With r²SCAN, we obtain for triiron tetrasulfide (Fd3̄m, no. 227) (at 5 GPa) (remark: doubtful: the run may have ended in a false, metastable or unconverged electronic or spin state; without LO-TO splitting) a highest-frequency Γ mode without LO–TO splitting of 403 cm⁻¹.

With r²SCAN, we obtain for Ca₄O₃S (I4̄2m, no. 121) (at 12 GPa) a crystallographic density Dx of 3.213 g/cm3, a mean nearest-neighbour distance of 2.245 Å and a mean distance d_avg of the 3 nearest atoms from the Ca site of 2.203 Å.